amorphous InGaZnO4 with a low mass density of 5.53 g cm⁻³, O atom (bonded to 3 In; to 4 In without the defect; 3.21 Å from the defect) at an O vacancy (charge 0; the missing O was bonded to 2 In and 2 Zn; nearest metals In at 1.6 Å, In at 1.9 Å, Zn at 2.4 Å, Zn at 3.1 Å and Ga at 3.6 Å) by r²SCAN (remark: such values missed their lab check; a learned potential made the glass) => quadrupole coupling C_Q of ¹⁷O 2.76 MHz, field-gradient asymmetry η 0.61
amorphous oxide with a metal composition of In:Ga:Zn = 2:1:1, O atom (bonded to 2 Ga; to 1 In and 2 Ga without the defect; 2.58 Å from the defect) at an O vacancy holding one H (charge -1; as H on metal; the missing O was bonded to 1 In, 1 Ga and 1 Zn; nearest metals In at 2.2 Å, In at 2.6 Å, Ga at 3.3 Å, Zn at 3.6 Å and Ga at 3.8 Å) by r²SCAN (remark: such values missed their lab check; a learned potential made the glass; it may ionize in a larger cell; metals trap two of the electrons, and in HSE06 such forms are almost never as stable as charge +1; includes a lasting rearrangement of the glass) => quadrupole coupling C_Q of ¹⁷O 4.28 MHz, field-gradient asymmetry η 0.85